{"compound": "CrFe2Pd2", "space_group": "#69", "method": "DFT-r2SCAN", "remark": "doubtful", "net magnetic moment [μB per atom]": 0.61}